Computed values

formula, symmetry, system, theory, remark, result
Ga3AlN2Sb2, "Pmm2, no. 25", -, PBEsol, "doubtful: the k-mesh, or the interpolation on it, may be too coarse", density of states within about 0.2 eV of the Fermi level 0.297 states/eV per atom
MnNiP, "P-62m, no. 189", -, PBE, -, density of states within about 0.2 eV of the Fermi level 0.594 states/eV per atom; spin polarisation near the Fermi level -64.55 %; largest spin moment on one atom 2.197 μB
Pd2B, "I4/mcm, no. 140", same cell size and shape as Ni2B, PBE, -, density of states within about 0.2 eV of the Fermi level 0.330 states/eV per atom
YRuB, "P-62m, no. 189", -, r²SCAN, doubtful, density of states within about 0.2 eV of the Fermi level 0.709 states/eV per atom